First-principles data

formula  case  method  remark  SAM formation energy per molecule vs the unfunctionalized surface and gas-phase precursor (negative if exothermic) [eV]
clean Cu(100)  ordered monolayer of the alkyne C6H10 (R-C≡CH → RCC* + ½ H2, R = butyl), 5.26 molecules per nm², 2 per cell  optB88-vdW on rev-vdW-DF2 geometries  not checked against measurements  -1.31